[PET-OMAD-S (machine-learned potential)] W2CoB2 [Immm]: bulk modulus K = 321 GPa
[PET-MAD-S 1.6 (machine-learned potential)] YRu2Ga3 [P6/mmm]: bulk modulus K = 139 GPa
[rev-vdW-DF2] Mg2Al2Se3Te2 [P-3m1]: bulk modulus K = 33 GPa
[DFT-PBEsol] InScAl3N5 [R3m]: bulk modulus K = 170 GPa
[PBEsol+SOC] LaYAuZn [F-43m]: bulk modulus K = 72 GPa
[DFT-PBEsol] ScZr2PdCu2Al3 [Amm2]: bulk modulus K = 128 GPa
[DFT-PBEsol] RhIr2Al3 [P4/mmm]: bulk modulus K = 236 GPa
[DFT-r2SCAN] Ag2HgSiSeTe3 [Cm]: bulk modulus K = 35 GPa